{"compound": "S adsorbed on free-standing single-layer 2H-MoSe2", "method": "HSE06 hybrid DFT", "lowest-energy charge state for a mid-gap Fermi level [e]": 0.00, "exclusively stable charge state [e]": 0.00}
{"compound": "substitutional H on the S site in freestanding 2H-WS2 monolayer", "method": "dielectric-dependent range-separated hybrid r2SCAN", "lowest-energy charge state for a mid-gap Fermi level [e]": 0.00, "most positive stable charge state [e]": 1, "lower limit of the stable charge-state range [e]": -1}
{"compound": "vacancy of Pt beside a vacancy of Se in free-standing monolayer 1T-PtSe2", "method": "dielectric-dependent range-separated hybrid r2SCAN", "lowest-energy charge state for a mid-gap Fermi level [e]": 0.00, "most positive stable charge state [e]": 1, "lower limit of the stable charge-state range [e]": -1}
{"compound": "K adsorbed on free-standing single-layer 2H-WSe2", "method": "HSE06 hybrid DFT", "lowest-energy charge state for a mid-gap Fermi level [e]": 1, "most positive stable charge state [e]": 1, "lower limit of the stable charge-state range [e]": 0.00}